[r²SCAN] interstitial nitrogen at the commensurate interface between tetragonal-phase MoSi2(110) and silicon-terminated 3C-SiC(111), areal solute density 1/0.71 nm⁻², commensurate 4:9 surface cells, θ = 0.1°, ε(SiC) = -2%, -2.3% (remark: not checked against measurements; an idealized interface, with no sites tried inside the SiC; includes a transfer of charge that parted faces wouldn't have): EFS^seg, bulk MoSi2 interstitial site to SiC fracture surface (negative if bound) = -4.66 eV
[r²SCAN] interstitial H at the coincidence interface of tetragonal MoSi2(110) with bcc Ta(110), one solute atom per 1.06 nm², matched at 3:7 surface cells, rotated by 24.7°, Ta strained by 1.4% and -3.1% (remark: not checked against measurements; an idealized interface, with no sites tried inside the Ta; the conductor would break within itself first): free-surface segregation energy from an interstitial site in bulk MoSi2 (negative if bound) (solute on the Ta fracture surface) = -2.34 eV
[r²SCAN] interstitial H at the coincidence interface of tetragonal MoSi2(110) with β-Si3N4(0001), areal solute density 1/0.53 nm⁻², commensurate 3:1 surface cells, θ = 29.9°, ε(Si3N4) = 3.1%, 2.8% (remark: not checked against measurements; an idealized interface, with no sites tried inside the Si3N4; may not be fully relaxed; the fracture surfaces are metastable; includes a transfer of charge that parted faces wouldn't have): EFS^seg, bulk MoSi2 interstitial site to Si3N4 fracture surface (negative if bound) = -2.36 eV
[r²SCAN] interstitial oxygen atom at the commensurate interface between tetragonal MoSi2(110) and the N-terminated (0001) surface of WC-type TaN, areal solute density 1/0.71 nm⁻², commensurate 4:9 surface cells, θ = 0.1°, ε(TaN) = 2.8%, 2.5% (remark: not checked against measurements; an idealized interface, with no sites tried inside the TaN; the fracture surfaces are metastable; the host has moments that may be an artifact): EFS^seg, bulk MoSi2 interstitial site to TaN fracture surface (negative if bound) = -5.21 eV
[r²SCAN+rVV10] interstitial C at the coincidence interface of tetragonal MoSi2(110) with two sheets of graphene, 0.71 nm² per solute atom, 4:13 coincidence of surface unit cells, 13.9° in-plane rotation, strain in graphene of 2.1% and 1.8% (remark: not checked against measurements; an idealized interface, with no sites tried inside the graphene; may not be fully relaxed): E_seg,FS (interstitial site in bulk MoSi2, solute on the MoSi2 fracture surface, negative if favourable) = -4.28 eV
[r²SCAN] interstitial C at the tetragonal MoSi2(110)/N-terminated TiN(111) interface, areal solute density 1/0.71 nm⁻², commensurate 4:9 surface cells, θ = 0.1°, ε(TiN) = 0.9%, 0.6% (remark: not checked against measurements; an idealized interface, with no sites tried inside the TiN; the fracture surfaces are metastable): E_seg,FS (interstitial site in bulk MoSi2, solute on the MoSi2 fracture surface, negative if favourable) = -4.44 eV
[r²SCAN] interstitial C at the coincidence interface of tetragonal MoSi2(110) with Ru(0001), one solute per 1.24 nm² of interface, lattice-matched at 7:19 surface cells with a 4.2° twist, mismatch strain of 1.6% and 1.3% taken up by Ru (remark: not checked against measurements; an idealized interface, with no sites tried inside the Ru; the conductor would break within itself first): free-surface segregation energy from an interstitial site in bulk MoSi2 (negative if bound) (solute on the Ru fracture surface) = -4.67 eV
[r²SCAN] interstitial H at the metastable form of the coincidence interface of tetragonal MoSi2(110) with O-terminated α-quartz SiO2(0001), one solute atom per 1.59 nm², matched at 9:7 surface cells, rotated by 19°, SiO2 strained by 4.4% and 4% (remark: not checked against measurements; an idealized interface, with no sites tried inside the SiO2; the partner has distorted; the clean interface may be only metastable; the host has moments that may be an artifact; the fracture surfaces are metastable; the conductor would break within itself first; the bare oxygen-rich face may have a lower form): E_seg,FS (interstitial site in bulk MoSi2, solute on the MoSi2 fracture surface, negative if favourable) = -1.93 eV